Simulation summary

Crystal & Space group & System & Method & Remark & Result \\
\hline
PtCoHf$_2$Si$_4$ & Pm, no. 6 & +4.5% equibiaxial strain in (001), other strain components zero & DFT (PBE) & - & density of states within about 0.2 eV of the Fermi energy 0.451 states/eV per atom \\
ZrHfSi$_4$ & F222, no. 22 & - & DFT (PBE) & - & density of states within about 0.2 eV of the Fermi energy 0.326 states/eV per atom \\
SnNbS$_4$ & - & nanosheet & AM05 & - & density of states within about 0.2 eV of the Fermi energy 0.456 states/eV per atom \\
Ca2LaCP & P4mm & +1.5% biaxial strain in the (001) plane, other dimensions held & rev-vdW-DF2 & - & density of states within about 0.2 eV of the Fermi energy 0.088 states/eV per atom \\
RuWN & P4/nmm, no. 129 & - & vdW-DF-cx & - & density of states within about 0.2 eV of the Fermi energy 0.708 states/eV per atom \\
Ga$_2$InN$_2$As & P3m1, no. 156 & at a pressure of 6 GPa & r2SCAN+D3(BJ) & - & density of states within about 0.2 eV of the Fermi energy 0.144 states/eV per atom \\
Sn$_8$CuAu & C222, no. 21 & [100]–[001] shear strain: +1.5% & r2SCAN meta-GGA & doubtful & density of states within about 0.2 eV of the Fermi energy 0.414 states/eV per atom \\
B2 AlCo & - & - & DFT (PBEsol) & - & density of states within about 0.2 eV of the Fermi energy 0.450 states/eV per atom; ⟨v$_F$⟩ 3.086 10⁵ m/s \\
TiZrSi$_4$ & F222, no. 22 & -0.8% axial strain in the [010] direction & DFT (PBE) & - & density of states within about 0.2 eV of the Fermi energy 0.357 states/eV per atom; strain energy 0.985 meV per atom; uniaxial stress (tension positive) -2.220 GPa \\
Pb$_3$C$_2$Ge & P3m1, no. 156 & - & DFT-LDA & - & density of states within about 0.2 eV of the Fermi energy 0.236 states/eV per atom \\
Ni$_2$CoFeB$_2$ & Fmm2, no. 42 & - & DFT (PBEsol) & - & density of states within about 0.2 eV of the Fermi energy 0.931 states/eV per atom; electron spin polarization in an energy window around E$_F$ -37.65 %; maximum local spin moment 1.955 Bohr magnetons \\
Cu$_4$Zr$_3$Ge$_2$ & P-62m, no. 189 & -1% axial strain in the [1-100] direction & DFT (PBEsol) & - & density of states within about 0.2 eV of the Fermi energy 0.353 states/eV per atom; strain energy 0.862 meV per atom; uniaxial stress (tension positive) -1.706 GPa \\
W2MoSi6 & Fmmm & - & revTPSS & doubtful & density of states within about 0.2 eV of the Fermi energy 0.077 states/eV per atom \\
NbTaC$_2$ & R-3m, no. 166 & (0001) in-plane biaxial strain of +1.5% & DFT (PBEsol) & - & density of states within about 0.2 eV of the Fermi energy 0.354 states/eV per atom; ⟨v$_F$⟩ 7.162 10⁵ m/s \\
NiPtMnCo$_2$Al$_5$ & Pm, no. 6 & at the lattice parameters of Fe$_5$Co$_2$MnPtNi & DFT (PBEsol) & doubtful & density of states within about 0.2 eV of the Fermi energy 0.391 states/eV per atom \\
NbSe2 & - & sheet & DFT (PBEsol) & - & density of states within about 0.2 eV of the Fermi energy 0.867 states/eV per atom \\
Li2HfMoO4 & P-6m2 & - & DFT (PBEsol) & - & density of states within about 0.2 eV of the Fermi energy 0.647 states/eV per atom \\
Re$_3$N & P-6m2, no. 187 & (11-20) in-plane biaxial strain of +3% & r2SCAN meta-GGA & doubtful: the k-mesh, or the interpolation on it, may be too coarse & density of states within about 0.2 eV of the Fermi energy 0.454 states/eV per atom; ⟨v$_F$⟩ 5.880 10⁵ m/s \\
L12-ordered Au$_3$Ag & - & - & r2SCAN meta-GGA & doubtful & density of states within about 0.2 eV of the Fermi energy 0.260 states/eV per atom \\
PdFe$_7$ & Cmmm, no. 65 & - & DFT (PBE) & - & density of states within about 0.2 eV of the Fermi energy 0.922 states/eV per atom; electron spin polarization in an energy window around E$_F$ 4.03 %; maximum local spin moment 2.673 Bohr magnetons \\
ZrTiMo2Si4 & Pmm2 & - & LDA (VWN) & - & density of states within about 0.2 eV of the Fermi energy 0.618 states/eV per atom \\
PtFe$_2$Mn & Pmm2, no. 25 & (100) in-plane biaxial strain of +2% & r2SCAN meta-GGA & - & density of states within about 0.2 eV of the Fermi energy 0.568 states/eV per atom; electron spin polarization in an energy window around E$_F$ -50.24 %; maximum local spin moment 3.727 Bohr magnetons \\
Ni$_4$GeSi$_3$ & R3, no. 146 & (0001) in-plane biaxial strain of +2.4% & r2SCAN meta-GGA & - & density of states within about 0.2 eV of the Fermi energy 0.331 states/eV per atom; strain energy 10.22 meV per atom; mean in-plane normal stress in the tension-positive convention 5.558 GPa \\
InGa4As2Sb3 & R3m & - & PBE+D3 & doubtful & density of states within about 0.2 eV of the Fermi energy 0.025 states/eV per atom \\